First-principles data

## LaAgZnAl2 [I-4m2, No. 119]
HSE06 results
enthalpy of formation: -0.43 eV per atom

## Mg6ZnO7 [R-3m, No. 166]
PBEsol results
harmonic average of the effective mass of holes over crystal directions: 1.581 m0
Hill-averaged shear modulus G_H: 113.2 GPa
Young's modulus (Voigt–Reuss–Hill average): 276.2 GPa
elastic stiffness coefficient c11: 331.6 GPa
elastic stiffness coefficient c12: 86.43 GPa

## Co2SnGe2 [P-3m1, No. 164]
PBEsol results
enthalpy of formation: -0.11 eV per atom

## Ga2AlSb2As [Imm2, No. 44]
mBEEF results
average electron effective mass: 0.06 m0

## NbMo2 [Cmmm]
r2SCAN results
ρ(300 K): 4.6 micro-ohm cm

## Zn7Rh2 [P-31m, No. 162]
r2SCAN results
volume per atom: 13.9 Å³/atom

## Ru3Zn [P-6m2, No. 187], -1% (10-10) biaxial strain
r2SCAN results
c-axis lattice parameter: 8.432 Å
mass per unit volume: 11.43 g/cm3
average nearest-neighbor distance ⟨d_NN⟩: 2.602 Å
shortest Zn nearest-neighbour distance: 2.666 Å
longest Zn–X distance (X = first-shell neighbor): 2.720 Å
lattice strain perpendicular to the (10-10) planes: 0.616 %

## LaIrP [I4_1md, No. 109]
PBEsol results
enthalpy of formation: -1.19 eV per atom